First-principles data

Crystal, Symmetry, System, Functional, Remark, Result, observed
RaLi2GeTe3Se, "Cm, No. 8", -, r2SCAN, -, effective mass of electrons 0.36 m_0, -
Lu2S2Te, Immm, -, PET-OMat-S (machine-learned potential), -, compression modulus 49 GPa, -
SnKCsF6, "P3m1, No. 156", -, PBEsol, -, mean atomic volume 17.6 Å3/atom, -
Sn6Ir4Zr, -, "slab model of the (001) surface, thickness: approx. 10 Å, indexing: ordered cell, substitution: Pb for outermost Sn", HSE06, -, theoretical energy gap 0.00 eV, -
In3Sc3YN7, "Cm, No. 8", "Sn substitutional on In (site 2 of 3), 1 out of 9", HSE06, doubtful: it includes the strain energy of another functional's geometry, substitution energy E_sub 1.49 eV, -
NiSi, -, "slab model of the (001) surface, ~11 Å thick, outermost Ni replaced by Hf", LDA, -, "near-Fermi-level density of states (DOS, window half-width ≈ 0.2 eV) 0.389 states/eV per atom", -
Ta3Si2, "P4/mbm, No. 127", "neutral H at an interstitial site, in the silicon-rich limit, using a cell of 30 atoms", SevenNet-l3i5 (machine-learned potential), -, formation energy E_f -0.36 eV, -
ScLa3O6, "R3, No. 146", -, r2SCAN-L, doubtful: the cell isn't fully relaxed, effective mass of electrons 1.04 m_0, -
Zn2SiF8, "C2/m, No. 12", "Cl substitutional on F (2-fold site), 1 out of 24", TM, -, theoretical maximum bandgap in the neighbourhood of the Fermi energy 4.402 eV; theoretical energy gap between occupied and unoccupied states 4.402 eV, -
BiY6O12, "R-3, No. 148", "S substitutional on O (3-fold site), dopant: S, 4.17%", AM05, -, "near-Fermi-level density of states (DOS, window half-width ≈ 0.4 eV) 0.009 states/eV per atom", -
MgCd2S2Te, P3m1, "(11-20) surface, 4.2 Å film", HSE06, -, theoretical energy gap 3.37 eV, -
SnLaMg, "I4/mmm, No. 139", -, PBEsol, -, "near-Fermi-level density of states (DOS, window half-width ≈ 0.2 eV) 0.536 states/eV per atom", -
Ga4As3Sb, P1, "Fe substituting for Ga (site 8 of 8), 1 in 16", r2SCAN50, doubtful: the cell isn't fully relaxed, theoretical maximum bandgap in the neighbourhood of the Fermi energy 0.959 eV; theoretical energy gap between occupied and unoccupied states 0.000 eV; total magnetization of the cell 3.5 Bohr magnetons; largest local spin magnetic moment μ_spin 3.724 Bohr magnetons, "GaAs0.75Sb0.25 (alloy, F-43m): band gap = 1.08 eV (film, 300 K, photoemission)"
WPtSrO6, "P312, No. 149", "(11-20) surface plane, t_film = 10.5 Å", PBEsol, doubtful: the gap is so narrow that the bands may be crossed or inverted, theoretical min. direct gap 0.074 eV, -
PdAu4In2, Cmmm, "neutral In-on-Au antisite (site 2 of 2), 28-atom cell", HISS, -, "near-Fermi-level density of states (DOS, window half-width ≈ 0.4 eV) 0.292 states/eV per atom", -
SnV6Ge, "Pm-3, No. 200", "Si substitutional on Ge, 1 out of 4", r2SCAN+D3(BJ), -, "near-Fermi-level density of states (DOS, window half-width ≈ 0.4 eV) 1.206 states/eV per atom", -
Co2YGe2, "I4/mmm, No. 139", -, r2SCAN+rVV10, -, mean atomic volume 15.4 Å3/atom, -
Ga2Rh2Sr, "I4/mmm, No. 139", "(1 0 0) surface plane, t_film = 6.5 Å", r2SCAN, -, specific surface energy 1.42 J/m2, -
Ti3ZrGe2, "Fmm2, No. 42", -, MACE-MPA-0 (machine-learned potential), -, mean atomic volume 17.1 Å3/atom, -
MoTiN, "P4/nmm, No. 129", -, PBEsol+DMFT, -, highest long-lived on-site d-electron moment in the paramagnetic (PM) phase 0.069 Bohr magnetons; highest instantaneous on-site magnetic moment of the d electrons 1.731 Bohr magnetons, -
Hf3Ta4NbC8, P2/m, "neutral Ta vacancy (site 1 of 3), 32-atom cell", HSE06, -, "near-Fermi-level density of states (DOS, window half-width ≈ 0.4 eV) 0.173 states/eV per atom", -
wurtzite-stannite Cu2MgSiS4, -, -, revTPSS, -, theoretical maximum bandgap in the neighbourhood of the Fermi energy 1.932 eV; theoretical energy gap between occupied and unoccupied states 1.932 eV, band gap = 3.2 eV (orthorhombic)
Ga2SnI6, R3, -, rVV10, -, C13 7.77 GPa; C33 21.56 GPa; C44 5.65 GPa; Poisson's ratio (Voigt–Reuss–Hill average) 0.294, -
MnWTa2, "Fm-3m, No. 225", "(1 1 0) surface plane, t_film = 8.8 Å", LDA, -, "near-Fermi-level density of states (DOS, window half-width ≈ 0.2 eV) 0.936 states/eV per atom; spin polarisation in the vicinity of the Fermi level -1.84 %; largest local spin magnetic moment μ_spin 1.495 Bohr magnetons", -
GaNb4C2P, "P-6m2, No. 187", -, PBEsol, without LO-TO splitting, ω_max(Γ) 638 cm⁻¹, -
A15 Nb3Te, -, "I substitutional on Te, 1 out of 8", optB86b-vdW, doubtful: it includes the strain energy of another functional's geometry, substitution energy E_sub 1.68 eV, -
Co3PdNi, R3m, "(11-20) surface, 5.1 Å film", HSE06, doubtful: it includes the strain energy of another functional's geometry, specific surface energy 1.52 J/m2, -
ScSbSe2Te, "P1, No. 1", "As substitutional on Te (next to 2 Sb and 1 Sc), 1 out of 6", rMS-RPBEl, doubtful: it includes the strain energy of another functional's geometry, substitution energy E_sub 0.98 eV, -
Rh5LuLaB4, "Fmm2, No. 42", -, HISS+SOC, -, "near-Fermi-level density of states (DOS, window half-width ≈ 0.4 eV) 0.224 states/eV per atom", -
Au, Fm-3m, "Ir substituting for Au, 1 in 27", MACE-MPA-0 (machine-learned potential), -, substitution energy E_sub 1.39 eV, -
oP10-FeB4, -, -, SevenNet-0 (machine-learned potential), -, Voigt–Reuss–Hill shear modulus 58.79 GPa; polycrystalline Young's modulus (Hill) 160.6 GPa; Poisson's ratio (Voigt–Reuss–Hill average) 0.366; polycrystalline P-wave velocity 7.789 km/s; S-wave velocity of the polycrystalline material 3.580 km/s; ΘD (elastic) 622.7 K, -
CuYMg, "Pbcm, No. 57", -, r2SCAN+SOC, -, "near-Fermi-level density of states (DOS, window half-width ≈ 0.4 eV) 0.638 states/eV per atom", -